Computed values

formula  symmetry  functional  remark  volume [Å³ per atom]
WHfO₄  P4̄2₁m  r²SCAN  -  11.9
Cd3STe2  I-4m2  Stillinger-Weber (force field)  -  30.7
CdHgSTe  P3m1  LDA  -  28.5
LaB2  Fmmm  r²SCAN  -  19.4
MnIrSi  Pnma  PET-OMat-S (machine-learned potential)  -  14.0
TiNbCN  R3m  PBE  -  10.5
NaSc₃HgAs₄  P4̄3m  PET-OMat-S (machine-learned potential)  -  27.7
Pt₂AgCu₄Al₃  Cm  EAM (force field)  doubtful: it relaxed to a cell whose proportions differ from the given one's by over 8%  14.9
Al5GaSb6  Cm  r²SCAN  -  29.4
TaWC2  P-6m2  PBEsol  -  10.8
Bi₃Sb₃Se₂STe₆  Cm  MACE-MPA-0+D3(BJ) (machine-learned potential)  -  30.7
AlGa₂B₃N₃P₃  P6̄2m  PBE+D3(BJ)  -  14.6